Calculated properties

1. KNa2AlO3 (space group No. 62): r2SCAN shifted to the HSE06 gap static refractive index n(0) 1.59, electronic contribution to the dielectric constant 2.51, real refractive index (589 nm) 1.60, double refraction at long wavelengths 0.014, Δn at 589 nm 0.016, ν_d 44
2. CsScSnF6 (space group No. 143): r2SCAN shifted to the HSE06 gap static refractive index n(0) 1.56, electronic contribution to the dielectric constant 2.44, real refractive index (589 nm) 1.58, double refraction at long wavelengths 0.047, Δn at 589 nm 0.051, ν_d 39
3. CsK2PbCl5 (space group No. 71): r2SCAN shifted to the HSE06 gap+SOC static refractive index n(0) 1.73, electronic contribution to the dielectric constant 3.01, real refractive index (589 nm) 1.80, double refraction at long wavelengths 0.092, Δn at 589 nm 0.143, ν_d 13
4. MnSO3·3H2O (space group No. 19): r2SCAN+U+rVV10 shifted to the HSE06 gap static refractive index n(0) 1.62, electronic contribution to the dielectric constant 2.63, real refractive index (589 nm) 1.64, double refraction at long wavelengths 0.051, Δn at 589 nm 0.055, ν_d 57; vs measured: MnSO3(H2O)3 (gravegliaite, Pnma): refractive index 1.636 (single crystal, at 589 nm, greatest principal value)
5. BaZrWO6 (space group No. 163): r2SCAN shifted to the HSE06 gap static refractive index n(0) 1.97, electronic contribution to the dielectric constant 3.89, real refractive index (589 nm) 2.02, double refraction at long wavelengths 0.071, Δn at 589 nm 0.078, ν_d 30
6. C24H16Cu2FeI4N8 (space group No. 2): r2SCAN+rVV10 shifted to the HSE06 gap static refractive index n(0) 1.97, electronic contribution to the dielectric constant 3.88, real refractive index (589 nm) 2.05, double refraction at long wavelengths 0.342, Δn at 589 nm 0.385, ν_d 15
7. C5H6O7U (space group No. 4): r2SCAN+rVV10 shifted to the HSE06 gap static refractive index n(0) 1.69, electronic contribution to the dielectric constant 2.85, real refractive index (589 nm) 1.71, double refraction at long wavelengths 0.114, Δn at 589 nm 0.124, ν_d 38
8. Mg9Si5 (space group No. 167): r2SCAN shifted to the HSE06 gap static refractive index n(0) 4.83, electronic contribution to the dielectric constant 23.4, real refractive index (589 nm) 5.75, double refraction at long wavelengths 0.010, Δn at 589 nm 1.111, direct absorption onset at α = 1 μm⁻¹ 1.02 eV
9. C10H8O4 (space group No. 2): r2SCAN+rVV10 shifted to the HSE06 gap static refractive index n(0) 1.86, electronic contribution to the dielectric constant 3.45, real refractive index (589 nm) 1.96, double refraction at long wavelengths 0.641, Δn at 589 nm 0.805, ν_d 10
10. Sillén-type BaBiO2Br (space group No. 63): r2SCAN shifted to the HSE06 gap+SOC static refractive index n(0) 2.03, electronic contribution to the dielectric constant 4.13, real refractive index (589 nm) 2.09, double refraction at long wavelengths 0.138, Δn at 589 nm 0.156, ν_d 23
11. Mn2TiO6 (space group No. 162): r2SCAN+U shifted to the HSE06 gap static refractive index n(0) 2.67, electronic contribution to the dielectric constant 7.14, real refractive index (589 nm) 2.88, double refraction at long wavelengths 0.033, Δn at 589 nm 0.010, ν_d 9.8
12. CsRbPtH2 (space group No. 160): r2SCAN shifted to the HSE06 gap+SOC static refractive index n(0) 1.91, electronic contribution to the dielectric constant 3.65, real refractive index (589 nm) 2.04, double refraction at long wavelengths 0.111, Δn at 589 nm 0.184, ν_d 7.9